DFT results

With r²SCAN, we obtain for Nb5B6 [Cmmm] (-1.6% biaxial strain in the (100) plane) a density of states N(E) averaged over approximately E_F ± 0.4 eV of 0.255 states/eV per atom, an E_strained − E_unstrained of 10.82 meV per atom and a mean in-plane stress (negative in compression) of -10.40 GPa.
With r²SCAN, we obtain for CuAuSb [F-43m, No. 216] a ΔH_f of 0.0 eV per atom.
Calculations on FeLuSi [Cmcm, No. 63] with PET-OMat-S (machine-learned potential) (remark: without LO-TO splitting) yield a highest Γ-point phonon frequency of 340 1/cm.
Calculations on Pb4MnSe4Te [I-4] with r²SCAN yield a net spin moment of 0.5 Bohr magnetons per atom.
With r²SCAN, we obtain for CdTl2SiS4 [I-42m, No. 121] (in the unit cell of Tl2CdGeS4) a single-crystal elastic constant C13 of 14.87 GPa, a single-crystal elastic constant C33 of 95.35 GPa, a single-crystal elastic constant C44 of 7.41 GPa, a Poisson's ratio ν_H in the Hill approximation of 0.331, a longitudinal sound velocity v_l (polycrystalline) of 2.894 km/s and a speed of sound (shear waves, polycrystal) of 1.456 km/s.
Calculations on Cu3V [Pmmn, No. 59] with r²SCAN yield a crystal density of 8.428 g/cm³, a nearest-neighbor distance averaged over all atoms of 2.498 Å, a lattice parameter a of 4.164 Å, a unit-cell parameter b of 5.401 Å, a c of 4.233 Å and a shortest interatomic distance involving Cu of 2.495 Å.
With GLLB-SC, we obtain for Cd2PbS3 [P3m1, No. 156] a conduction-band effective mass of 0.38 m_e.
With GGA-PBEsol, we obtain for ordered W1.5Mo1.5Pt [P-4m2, No. 115] ((001) plane strained biaxially by +2.4%) a cell volume per atom of 16 Å3/atom.
Calculations on GeCO4 [I-4] with optB88-vdW yield a single-crystal elastic constant C44 of 51.34 GPa, a median photon energy hν for optical transitions of 10.13 eV, a Poisson's ratio ν_H in the Hill approximation of 0.264, a longitudinal sound velocity v_l (polycrystalline) of 5.539 km/s, a speed of sound (shear waves, polycrystal) of 3.138 km/s and a θ_D from the mean sound velocity of 465.2 K.
Calculations on ZnCa2AsSb [Cmc2_1, No. 36] with PBEsol+D3 (remark: doubtful: it includes the strain energy of another functional's geometry) yield a ΔH_f of -0.9 eV per atom.
Calculations on SnSi4O9 [C2, No. 5] (under an applied pressure of 3 GPa) with PET-OMAD-S (machine-learned potential) yield a cell volume per atom of 11 Å3/atom.
With rev-vdW-DF2, we obtain for MnHgCl6 [C2/m, No. 12] a max. atomic spin moment m_s of 2.807 Bohr magnetons.
With MACE-MPA-0 (machine-learned potential), we obtain for Re3V4 [R-3m, No. 166] a single-crystal elastic constant C44 of 147.2 GPa, a Poisson's ratio ν_H in the Hill approximation of 0.326, a longitudinal sound velocity v_l (polycrystalline) of 6.304 km/s, a speed of sound (shear waves, polycrystal) of 3.200 km/s and a θ_D from the mean sound velocity of 441.6 K.
Calculations on HgTe [P3_221, No. 154] with r2SCAN+D3(BJ) (remark: doubtful) yield a conduction-band effective mass of 0.39 m_e. Experiment gives HgTe (zincblende, F-43m) an electron mass of 0.028 m_e.
With HSE03, we obtain for Ru3Zr3Si2Ge [P-62m, No. 189] (P-62m atomic arrangement with 42% mixed pairs) a density of states N(E) averaged over approximately E_F ± 0.4 eV of 0.380 states/eV per atom.
With r²SCAN, we obtain for MgTiP2O8 [C2/m] a crystal density of 3.318 g/cm³, a nearest-neighbor distance averaged over all atoms of 1.593 Å, a lattice parameter a of 7.861 Å, a unit-cell parameter b of 5.226 Å, a c of 6.389 Å and an interaxial angle β in the conventional cell of 91.61 degrees.
With GGA-PBEsol, we obtain for Ir2RuTi [P4/mmm, No. 123] a cell volume per atom of 14 Å3/atom.
With TASK, we obtain for CsNa3S2 [P-4m2] a conduction-band effective mass of 0.42 m_e.
Calculations on Sn5C4Si [Cm] with HSE yield a calculated electronic band gap of 0.0 eV.
With HSE06+D3(BJ), we obtain for PtHfS4 [C2/m, No. 12] (remark: doubtful: it includes the strain energy of another functional's geometry) a ΔH_f of -1.1 eV per atom.
With PET-OMAD-S (machine-learned potential), we obtain for Ga4In3AlAs6Sb2 [Pm, No. 6] a ΔH_f of -0.2 eV per atom.
With r²SCAN, we obtain for MnCa2S3 [C2/m, No. 12] (remark: doubtful) a hole conductivity effective mass (directional harmonic mean) of 1.032 m_e.
With MACE-MPA-0 (machine-learned potential), we obtain for Al6Mn2LuLa [Fm-3m, No. 225] a longitudinal sound velocity v_l (polycrystalline) of 5.535 km/s, a speed of sound (shear waves, polycrystal) of 3.166 km/s and a θ_D from the mean sound velocity of 391.9 K.
With PBEsol+DMFT, we obtain for Co12La [I4/mmm, No. 139] a highest long-lived on-site d-electron moment in the paramagnetic (PM) phase of 0.954 Bohr magnetons, a largest instantaneous d-shell moment m_inst of 1.669 Bohr magnetons and a quasiparticle mass enhancement 1/Z of 2.574.